Calculated properties

| Formula | Symmetry | System | Theory | Remark | Result | lab value |
|---|---|---|---|---|---|---|
| CaHgBiF | P4/nmm | - | DFT (r2SCAN) | - | DOS within ~0.2 eV of E_F 0.136 states/eV per atom | - |
| Zr₆MnTe₂ | P6̄2m | - | DFT (PBE) | - | DOS within ~0.2 eV of E_F 0.830 states/eV per atom; electron spin polarization in an energy window around E_F -15.63 %; largest local spin magnetic moment μ_spin 1.417 μB | - |
| SrPbNb₂O₆ | P4/mmm | +2% biaxial strain in the (001) plane | DFT (PBE) | - | DOS within ~0.2 eV of E_F 0.335 states/eV per atom; strain energy per atom 11.13 meV per atom; average in-plane stress (σ_xx + σ_yy)/2 (tensile > 0) 6.389 GPa | - |
| SnSi₃C₂Ge₂ | Cm | - | DFT (PBEsol) | - | DOS within ~0.2 eV of E_F 0.260 states/eV per atom | - |
| Mn₂P | P6̄2m | no spin | WC | doubtful: the average over energy may be far from the value at the Fermi level itself, and can even change the other way | DOS within ~0.2 eV of E_F 1.098 states/eV per atom | - |
| Ni4GeSn | P-6m2 | - | DFT-LDA | - | DOS within ~0.2 eV of E_F 0.616 states/eV per atom | - |
| PbTiO₂Te | I4mm | at 20 GPa | PBE+SOC | - | DOS within ~0.2 eV of E_F 0.269 states/eV per atom | - |
| PtNiTe₂ | R3m | -0.5% biaxial strain in the (0001) plane | DFT (PBE) | - | DOS within ~0.2 eV of E_F 0.517 states/eV per atom; mean magnitude of the group velocity on the Fermi surface 6.996 10⁵ m/s | - |
| VNbO₄ | I4̄m2 | - | DFT (PBEsol) | - | DOS within ~0.2 eV of E_F 0.572 states/eV per atom; electron spin polarization in an energy window around E_F 89.74 %; largest local spin magnetic moment μ_spin 1.645 μB | - |
| SrMgVO4 | I4mm | - | DFT (r2SCAN) | - | DOS within ~0.2 eV of E_F 0.287 states/eV per atom; electron spin polarization in an energy window around E_F 95.91 %; largest local spin magnetic moment μ_spin 0.767 μB | - |
| Pt₃Ge | Fm3̄m | at 15 GPa | DFT-LDA | - | DOS within ~0.2 eV of E_F 0.560 states/eV per atom; mean magnitude of the group velocity on the Fermi surface 6.439 10⁵ m/s | - |
| B2 IrAl | Pm3̄m | at 8 GPa | vdW-DF-C09 | doubtful | DOS within ~0.2 eV of E_F 0.257 states/eV per atom; mean magnitude of the group velocity on the Fermi surface 4.716 10⁵ m/s | - |
| orthorhombic NiGe | Pnma | - | DFT (PBE) | - | DOS within ~0.2 eV of E_F 0.299 states/eV per atom | - |
| In₂Ag₃Bi₂ | C2/m | on the lattice of In2Ag3Sn2 | DFT (r2SCAN) | - | DOS within ~0.2 eV of E_F 0.334 states/eV per atom | - |
| MoPdGe | P4/nmm | - | DFT-LDA | - | DOS within ~0.2 eV of E_F 0.645 states/eV per atom | - |
| rocksalt NbC | Fm3̄m | -1.6% biaxial strain in the (001) plane | DFT (PBE) | - | DOS within ~0.2 eV of E_F 0.349 states/eV per atom; mean magnitude of the group velocity on the Fermi surface 8.363 10⁵ m/s | - |
| CsCl-type CoSi | Pm-3m | - | DFT (PBEsol) | - | DOS within ~0.2 eV of E_F 0.905 states/eV per atom; mean magnitude of the group velocity on the Fermi surface 2.591 10⁵ m/s; electron spin polarization in an energy window around E_F -51.60 %; largest local spin magnetic moment μ_spin 0.437 μB; structural energy difference relative to the P213 form 204.2 meV per atom | - |
| TiMoN | I4̄m2 | +2% uniaxial strain along [001], other dimensions held | DFT (PBEsol) | - | DOS within ~0.2 eV of E_F 0.631 states/eV per atom; strain energy per atom 3.630 meV per atom; axial stress under uniaxial loading (tensile positive) 4.750 GPa | - |
| TiN | - | +3.6% shear strain between [110] and [001] | DFT (PBE) | - | DOS within ~0.2 eV of E_F 0.426 states/eV per atom; mean magnitude of the group velocity on the Fermi surface 6.925 10⁵ m/s; strain energy per atom 6.014 meV per atom; τ 5.669 GPa | - |
| Zr₂NiP | P2₁/m | +0.8% biaxial strain in the (001) plane | DFT (PBE) | - | DOS within ~0.2 eV of E_F 0.765 states/eV per atom; strain energy per atom 1.869 meV per atom; average in-plane stress (σ_xx + σ_yy)/2 (tensile > 0) 2.151 GPa | - |
| Pb2FeNbO6 | P4/mmm | - | PBE+U | - | DOS within ~0.2 eV of E_F 0.029 states/eV per atom; electron spin polarization in an energy window around E_F 53.49 %; largest local spin magnetic moment μ_spin 4.162 μB | PbFe0.5Nb0.5O3 (alloy, rhombohedral perovskite, R3): ordered moment = 0.8 μB (polycrystal, for Fe, 77 K, neutron diffraction) |
| δ-NbN | - | - | PBE+SOC | - | DOS within ~0.2 eV of E_F 0.479 states/eV per atom | - |
| Nb₄VC₂N₃ | P6̄m2 | -2.25% uniaxial strain along [11-20], other dimensions held | PBE+SOC | - | DOS within ~0.2 eV of E_F 0.471 states/eV per atom | - |
| CrNbN₂ | R3̄m | at 20 GPa | DFT (PBEsol) | - | DOS within ~0.2 eV of E_F 0.465 states/eV per atom; mean magnitude of the group velocity on the Fermi surface 5.371 10⁵ m/s; electron spin polarization in an energy window around E_F -8.08 %; largest local spin magnetic moment μ_spin 1.574 μB | - |